Computed values

rhombohedral LiF2H (R-3m, No. 166), V_Li[0] center, 32-atom supercell by mBEEF → net spin moment of the cell 1 μB, largest spin moment on one atom 0.133 μB
rhombohedral Cd3Zn4S4Se3 (R3m, No. 160) by revM11 → theoretical widest gap near the Fermi level 6.571 eV, theoretical gap between filled and empty levels 6.571 eV
monoclinic PtTe5 (P2/m, No. 10) by r2SCAN meta-GGA → volume 30.1 Å³/atom
monoclinic HfV2O6 (C2/m, No. 12), (110) surface plane, slab thickness = 9.7 Å by DFT (PBEsol) → electron affinity 4.41 eV
CsRbC2O2 (Cmcm) by r2SCAN meta-GGA (remark: doubtful) → hole mass (harmonic mean over directions) 3.562 m_e
monoclinic Ba4PoI4 (C2/m, No. 12) by PET-MAD-S 1.6 (machine-learned potential) → lowest optical phonon at the zone centre (negative if imaginary) 27.13 cm⁻¹
monoclinic InAl3N3As (Pm, No. 6), Se_As center, 1 of 4 replaced by r2SCAN meta-GGA → density of states within about 0.4 eV of the Fermi level 0.099 states/eV per atom
rhombohedral InAl3P4 (R3m, No. 160), V_P[0] center (site 2 of 4), 32-atom supercell by HSE06 hybrid DFT → theoretical gap between filled and empty levels 0.000 eV
magnesiocoulsonite (MgV2O4), Ca_V center, doped with 12.5% calcium by mBEEF (remark: not the ground state) → spin polarisation near the Fermi level 100 %, net spin moment of the cell 13 μB, largest spin moment on one atom 1.879 μB
tetragonal RhCo5Pt2 (I4/mmm, No. 139), Pt_Co[0] center (next to 8 Co and 4 Pt), 32-site supercell, all Δμ = 0 relative to the elemental phases by r2SCAN meta-GGA (remark: doubtful: it includes the strain energy of another functional's geometry) → formation energy 0.06 eV
tetragonal VWCr2 (P4/mmm, No. 123), Nb_W center, 1 of 8 replaced by r2SCAN meta-GGA → lattice constant a 4.187 Å, lattice constant c 2.970 Å, mean distance from the doped site to its 8 nearest neighbours 2.586 Å, change in volume per atom 0.454 %
trigonal Sn2PtS2Se4 (P3m1, No. 156), As_S center (next to 3 Pt), 1 of 8 replaced by HSE06 hybrid DFT (remark: doubtful: it includes the strain energy of another functional's geometry) → substitution energy 0.65 eV
PbCd3Se2TeS (Fmm2) by WC → hole mass (harmonic mean over directions) 1.678 m_e
hexagonal Mg3Y3Zn2Al (P-62m, No. 189), (10-10) surface plane, slab thickness = 6.6 Å by r2SCAN+SOC → density of states within about 0.2 eV of the Fermi level 0.948 states/eV per atom
Mg2RuGa3 (R-3m), neutral Ga-on-Ru antisite, 24-atom cell by optB88-vdW → density of states within about 0.4 eV of the Fermi level 0.367 states/eV per atom
monoclinic MgCd4SeTe4 (Cm, No. 8), (010) surface plane, slab thickness = 4.5 Å by HSE06 hybrid DFT → ionization potential 6.08 eV